Computed values

A Cl atom (in C2H6ClSi; bonded to Si, and to Ru of the surface) of reacted SiMe2Cl2 (split into C2H6ClSi (on Ru) and Cl (on Ru)) on bare Ru(0001) (coverage 0.99 per nm²) was studied in r2SCAN ΔSCF on r2SCAN+rVV10 geometries (remark: not checked against measurements; other products may be lower), where its core-level Cl 2p3/2 binding-energy shift (relative to Cl bonded to Si in gaseous SiMe2Cl2, after adding the adsorbate-free surface's work function) equals -1.82 eV, its initial-state part of the Cl 2p3/2 shift (relative to Cl bonded to Si in gaseous SiMe2Cl2, after adding the adsorbate-free surface's work function) equals 1.11 eV and its final-state (screening) part of the Cl 2p3/2 shift (relative to Cl bonded to Si in gaseous SiMe2Cl2, after adding the adsorbate-free surface's work function) equals -2.93 eV.
Within DFT (r2SCAN), one excess Ga atom in hydrogenated a-SiCN at 21 at.% H (charge 0, mean over cells) (remark: not checked against measurements; the glass is a bond-switching model; charge or spin leaves the guest in some cells; the guest binds to a flaw of the glass in some cells) is found to have a migration energy barrier to a distance of 10 Å, referenced to the lowest site of 3.52 eV.
Within ωB97M-V//ωB97X-D3(BJ), the gas-phase dissociation ZrF4(OMe2)⁻ → ZrF4⁻ + Me2O (remark: not checked against measurements; the ion is at best metastable; a dipole-bound anion wouldn't show in this basis) is found to have a ΔE of dissociation at 0 K of 0.24 eV.
MoCl$_4$* → MoCl$_3$* + Cl* on Mo(111) was studied in r2SCAN+rVV10//rev-vdW-DF2 (remark: the same calculation in rev-vdW-DF2 missed its lab check; it probably has a faster way to split; the saddle is mainly another motion than the bond's breaking; further bonds break past the saddle), where its intrinsic activation energy of the surface step, from the adsorbed reactant equals 0.06 eV and its E$_{TS}$ − E(gas-phase reactant) equals -5.77 eV.
The reaction Si-N + H2O → Si-OH + H-N of one molecule with one Si-N bond in glassy Si$_4$O$_5$N$_2$ (at one 1.76 Å bond picked as typical, with the attacked Si bonded to 3 O and 1 N, and the leaving N to 3 Si at angles of 111° and 119° to the bond) was studied in PBE0-D3(BJ) on r2SCAN+rVV10 geometries (remark: not checked against measurements; a learned potential made the glass), where its insertion energy of the intact molecule from the gas phase to a site beside the bond in the empty glass equals -0.27 eV.
Within ωB97M-V//ωB97X-D3(BJ), gaseous InMe2(iBu) (name: isobutyldimethylindium) is found to have a C 2p AO contribution to the ionized MO (vertical ionization) of 70 %, an In 5p AO contribution to the ionized MO (vertical ionization) of 12 %, a H 1s AO contribution to the ionized MO (vertical ionization) of 10 % and a root-mean-square orbital radius r$_{rms}$ of the electron removed by vertical ionization of 2.1 Å.
The reaction Si-Si + NH3 → Si-NH2 + H-Si of one molecule with one Si-Si bond in amorphous Si$_{44}$O$_{66}$ (SiOₓ, x = 1.5) (at one 2.36 Å bond picked for a low product, with the attacked Si bonded to 2 O and 2 Si, and the leaving Si to 2 O and 2 Si at angles of 97°, 115° and 117° to the bond, with the molecule beside it, before it reacts) was studied in r2SCAN+rVV10 (remark: the glass is a bond-switching model), where its internuclear distance r(Si–Si), attacked atom to leaving atom equals 2.47 Å, its r(Si_attacked–N_molecule) equals 2.10 Å, its N(molecule)–H(transferred) distance equals 1.02 Å and its distance between the leaving-group silicon and the transferring hydrogen equals 5.04 Å.
Within RPBE-D3//r2SCAN+rVV10, Sn(NMe2)4 adsorbed on β-Si3N4(0001) with 6.0 NH2 and 6.0 NH per nm² (coverage 0.67 per nm², intact) (remark: not checked against measurements) is found to have an adsorption energy E$_{ads}$ (negative = exothermic) of -0.91 eV.
$\mathrm{F_{i}}$ diffusion in Al (aluminium) (path: the lowest for long-range travel) was studied in RPBE, where its migration energy barrier equals 0.44 eV.
The reaction O-H* + HfCp2Cl2 → O-Hf(C5H5)Cl2* + CpH (HfCp2Cl2 = dichlorobis(cyclopentadienyl)hafnium) on a-HfO$_2$ with a surface OH coverage of 6.7 per nm² (1.19 nm² cell) was studied in HSE06-D3(BJ)//r2SCAN+rVV10 (remark: r2SCAN+rVV10 missed its lab check on barriers; one patch of a glass that a learned potential made), where its activation barrier from the adsorbed state equals 0.86 eV and its transition-state energy relative to the separated reactants equals -0.83 eV.
Within PBE0-D3(BJ)//ωB97X-D3(BJ), the gas-phase dissociative electron attachment e⁻ + SiPh → Si + Ph⁻ (remark: not checked against measurements) is found to have a thermochemical threshold at 0 K of 2.61 eV.
an isolated pair of neutral F and Ta atoms (lowest electronic state found, spin-unrestricted) was studied in scalar-relativistic PBE0 (remark: unlike r2SCAN's), where its net number of unpaired electrons at 0.9 Å equals 2, its net number of unpaired electrons at 1 Å equals 2, its net number of unpaired electrons at 1.1 Å equals 2, its net number of unpaired electrons at 1.2 Å equals 2, its net number of unpaired electrons at 1.3 Å equals 2 and its net number of unpaired electrons at 1.4 Å equals 2.
the gas-phase reaction Li(OtBu) → Li(OH) + Me2C=CH2 was studied in transition-state theory on ωB97M(2)//PBE0-D3(BJ) (remark: not checked against measurements), where its decadic logarithm of k∞ in s⁻¹ at a temperature of 200 °C equals -13.7, its decadic logarithm of k∞ in s⁻¹ at a temperature of 300 °C equals -8.9 and its decadic logarithm of k∞ in s⁻¹ at a temperature of 400 °C equals -5.4.
Within ωB97M-V//ωB97X-D3(BJ), the gas-phase dissociative electron attachment e⁻ + BMe2(NEtMe) → BMe2⁻ + NEtMe (remark: not checked against measurements) is found to have a thermochemical threshold at 0 K of 5.23 eV.
Within CCSD(T)//ωB97X-D3(BJ), the gas-phase dissociative electron attachment e⁻ + BiMe → Bi⁻ + CH3 (remark: not checked against measurements) is found to have a thermochemical threshold at 0 K of 0.62 eV.
Within HSE06 ΔSCF on r2SCAN geometries, an O atom (neighbours Zn at 1.85 Å (which has 3 O), Zn at 1.90 Å (4 O), Zn at 1.94 Å (4 O); 2.64 Å from the defect) at an O vacancy holding one H (charge +1; as H on metal; the missing O was bonded to 1 In, 1 Ga and 1 Zn; nearest metals Ga at 2.0 Å, Zn at 2.3 Å, In at 2.7 Å, Zn at 3.3 Å and Zn at 3.5 Å) in amorphous indium gallium zinc oxide with an atomic ratio of In:Ga:Zn = 1:3:6 (remark: not checked against measurements; a learned potential made the glass; includes a lasting rearrangement of the glass; without the cell's charged background, about 0.2 eV higher per unit of positive charge) is found to have an O 1s core-level binding energy shift relative to the O average in the defect-free film of -0.10 eV.
Within PBE0-D3(BJ)//ωB97X-D3(BJ), the gas-phase ion-pair formation e⁻ + MoO2Cl(OEt) → MoOCl(OEt)⁺ + O⁻ + e⁻ (remark: not checked against measurements) is found to have a thermochemical threshold at 0 K of 12.81 eV.
The reaction La-O + H2O → La-OH + H-O of one molecule with one La-O bond in glassy LaAlO$_3$ (at one 2.48 Å bond picked as typical, with the attacked La bonded to 8 O, and the leaving O to 4 La at angles of 94°, 98° and 147° to the bond, with the molecule beside it, before it reacts) was studied in r2SCAN+rVV10 (remark: a learned potential made the glass; other bonds change too), where its leaving-group distance d(La–O_lg) at the attacked La equals 2.56 Å, its r(La_attacked–O_molecule) equals 2.72 Å, its O(molecule)–H(transferred) distance equals 1.01 Å and its distance between the leaving-group oxygen and the transferring hydrogen equals 2.54 Å.
Within DD-PBE0 on HSE06 geometries, a $\mathrm{Ti_{Zr}}$ center in monoclinic zirconium(IV) oxide (space group #14) (charge +2, spin 1, about C1 symmetry, nucleus: Ti with 7 O at 1.89 to 2.17 Å, part of the defect, 2.11 Å from the atom with the most spin) (remark: transition-metal guests' couplings missed their lab check; a lower, rearranged state exists; the orbital term is left out, and may be large) is found to have an anisotropic HFCC b(⁴⁷Ti) in A∥ = A$_{iso}$ + 2b of -0.09 MHz.
The reaction Al(C2H5)* + 2 F* → Al vacancy + AlF2(C2H5)(g) at a top Al atom (originally bonded to 2 O and 2 F) on amorphous-phase Al$_2$O$_3$, θ(F) = 7.2 nm⁻² (1.11 nm² cell) was studied in HSE06-D3(BJ)//r2SCAN+rVV10 (remark: not checked against measurements; one patch of a glass that a learned potential made; the surface is metastable, as it has a lower form), where its desorption energy of the etching product equals 3.16 eV.
Within DFT (r2SCAN), an O atom (bonded to 3 In and 1 Zn; 2.91 Å from the defect) at interstitial H (charge -1; as H on metal; nearest metals In at 1.9 Å, Zn at 2.0 Å, In at 2.0 Å, Ga at 3.2 Å and In at 3.5 Å) in amorphous In-Ga-Zn oxide (In:Ga:Zn = 4:1:1) (remark: not checked against measurements; a learned potential made the glass; usually not the lowest form at this charge; without the cell's charged background, about 0.2 eV higher per unit of positive charge; with the core hole its sign may differ) is found to have an initial-state O 1s core-level shift (CLS) from the mean O binding energy in the defect-free film of 0.10 eV and an O 1s binding energy shift without final-state effects, relative to the same atom in the absence of the defect of -0.13 eV.
Within optB88-vdW//rev-vdW-DF2, SiH$_3$-covered Ru/Si-terminated RuSi(110) in the CsCl structure (0.97 nm² cell) (remark: not checked against measurements) is found to have a mean reaction energy per adsorbate for forming the adlayer from SiH$_4$(g) and H$_2$(g), at 1.0 nm⁻² of -1.20 eV, a mean reaction energy per adsorbate for forming the adlayer from SiH$_4$(g) and H$_2$(g), at 2.1 nm⁻² of -1.20 eV, a mean reaction energy per adsorbate for forming the adlayer from SiH$_4$(g) and H$_2$(g), at 3.1 nm⁻² of -1.19 eV, a mean reaction energy per adsorbate for forming the adlayer from SiH$_4$(g) and H$_2$(g), at 4.1 nm⁻² of -1.20 eV, a mean reaction energy per adsorbate for forming the adlayer from SiH$_4$(g) and H$_2$(g), at 5.1 nm⁻² of -1.05 eV and a mean reaction energy per adsorbate for forming the adlayer from SiH$_4$(g) and H$_2$(g), at 6.2 nm⁻² of -0.96 eV.
Within PBE0-D3(BJ)//ωB97X-D3(BJ), the gas-phase dissociative electron attachment e⁻ + SiMe(NEt2) → SiMe + NEt2⁻ (remark: not checked against measurements) is found to have a thermochemical threshold at 0 K of 3.24 eV.
the gas-phase reaction PCl2(OSiMe3) → PCl2 + OSiMe3 was studied in CCSD(T)//PBE0-D3(BJ) (remark: not checked against measurements), where its DH_298 (bond dissociation enthalpy) equals 431.8 kJ mol⁻¹.
Within hybrid DFT (HSE06), a Ga dangling bond (backed by two As and one O) near the interface of Al2O3 on Ga-terminated GaAs(001) (0.5 Å into the GaAs from interface 2, the lower cation-terminated (001) face of GaAs against Al2O3) (remark: one site in one model; this method failed its lab check on Si and SiC) is found to have a Franck–Condon (vertical) charge transition level, 0 → -1, above the GaAs valence band edge of 1.66 eV, a lattice relaxation energy following the vertical 0 → -1 transition of 0.61 eV, a Franck–Condon (vertical) charge transition level, -1 → 0, above the GaAs valence band edge of 0.36 eV, a lattice relaxation energy following the vertical -1 → 0 transition of 0.69 eV and a configuration coordinate displacement ΔQ for the 0/-1 transition of 4.5 amu^½ Å.
Within ωB97M-V/SMD//B3LYP-D4, the fifth transition state in the aqueous cleavage of the Ge-O bond of GeCl3-OGeH3 (a cluster model of GeO2) by H2O2 (keeping its O-O bond) (3 further explicit waters, etchant at 1 mol/L, associative path; at this point: H transfer) is found to have a WBI(Ge–O_leaving) of 0.40, an IAO atomic charge at the Ge centre of 1.26 e and an IAO partial charge of the leaving oxygen atom of -0.75 e.
Au substituting for Ta at the unstable stacking fault for 1/2[1$\bar{1}$1] slip on (110) in cubic Ta (elemental tantalum) (space group #229) was studied in PBEsol on r2SCAN geometries (remark: not checked against measurements), where its ΔE$_{seg}$ (site adjacent to the fault plane, nearest position, negative = segregation favored) equals 0.133 eV and its segregation energy at the lowest-energy site near the fault (negative = bound) equals 0.049 eV.
Pt adatom on freestanding pristine 1H-MoS$_2$ monolayer, biaxially stretched by 2% was studied in r2SCAN+rVV10 (remark: not checked against measurements), where its penetration barrier through the sheet from the landing site equals 3.15 eV.
gaseous NiH(dmap) (name: (1-dimethylamino-2-propoxo)hydridonickel) was studied in PBE0-D3(BJ)//ωB97X-D3(BJ) (remark: the singlet is spin-contaminated, so the true gap may differ much), where its electronic energy difference (singlet minus triplet) equals 0.37 eV.
the reaction CH3OH* → CH3* + OH* on Si-terminated IrSi(011) (axes b < a < c) was studied in rev-vdW-DF2 (remark: this method missed its lab check), where its intrinsic activation energy of the surface step, from the adsorbed reactant equals 1.11 eV and its E$_{TS}$ − E(gas-phase reactant) equals 0.13 eV.
the reaction Al(N(CH3)2)2(EtCp)* → Al(N(CH3)2)(EtCp)* + N(CH3)2* on Al/Co-terminated CoAl(110) was studied in harmonic transition-state theory on rev-vdW-DF2 (remark: this method missed its lab check on barriers), where its log10 of the forward rate constant in s⁻¹ at 200 °C equals 2.5, its log10 of the forward rate constant in s⁻¹ at 300 °C equals 4.2, its log10 of the forward rate constant in s⁻¹ at 400 °C equals 5.4, its log10(k$_{rev}$/s⁻¹) at 300 °C, per site at unit coverages equals 3.0 and its log10 of the reactive sticking coefficient at 300 °C equals 0.0.
the gas-phase reaction RuF → Ru + F was studied in a collision-limit estimate on ωB97M(2)//PBE0-D3(BJ) (remark: not checked against measurements; spin-orbit coupling is treated only roughly), where its upper limit of log10 k∞ (k∞ in s⁻¹) at 200 °C equals -29.4, its upper limit of log10 k∞ (k∞ in s⁻¹) at 300 °C equals -21.6 and its upper limit of log10 k∞ (k∞ in s⁻¹) at 400 °C equals -16.1.